YSc2AlN4 (No. 6) | RS-DDH | calculated minimum direct band gap 3.305 eV
Hf3SSe4Te (No. 156), +1% uniaxial strain along [11-20] | HSE06+D3(BJ) | atomic volume 24.1 A^3/atom
SnBi2Se2Te2 (R3m), -0.8% biaxial strain in the (0001) plane | vdW-DF-cx | atomic volume 31.4 A^3/atom
RbScTe2 (No. 160) | PBEsol | calculated energy band gap 0.78 eV
BI3 (P63/m) | rVV10 (remark: without LO-TO splitting) | highest Γ-point phonon frequency 651 cm⁻¹
PtS2Cl2 (C2/m), +2.4% uniaxial strain along [010] | r2SCAN+D3(BJ) | atomic volume 20.9 A^3/atom
Hf6N2O (No. 162) | MS-B86bl | E_form -1.34 eV/atom
Al2B4N5Sb (No. 146) | PBEsol | bulk modulus K 173 GPa
V2Ru (P-3m1) | PBEsol | frequency of the lowest Γ-point optical mode (negative values denote imaginary frequencies) 205.3 cm⁻¹
Ag2CdI4 (No. 121), +1.2% biaxial strain in the (100) plane | PBEsol | calculated energy band gap 1.63 eV
Rb2RuClBr5 (No. 107) | r²SCAN | E_form -1.33 eV/atom
Pd2InCu3 (P4/mmm), on the lattice of Pd2AgCu3 | r²SCAN | calculated energy band gap 0.00 eV
Fr3Cs2HBr4 (C2/m) | r²SCAN | mean clamped-ion dielectric constant 2.569 | n∞ (orientational average) 1.603
Ni6AlAs (No. 123) | PBEsol | E_form -0.36 eV/atom
Ta2V3Mo (No. 166) | SevenNet-0 (machine-learned potential) | bulk modulus K 214 GPa
L21 FeCo2Ga | HSE06 | frequency of the lowest Γ-point optical mode (negative values denote imaginary frequencies) 180.8 cm⁻¹